mono-H-terminated Si(100)-(2×1) (one H bonded to each dimer atom) following adsorption of 5.1 HCl per nm², removal of one surface atom as SiCl3(g), surface unit cell of 1.18 nm² by RPBE//r²SCAN+rVV10 (remark: not checked against measurements; a rebuilt layer, which a real surface needn't reach; an upper bound) => removal energy of the most easily removed site found, with surface species providing any ligands 2.26 eV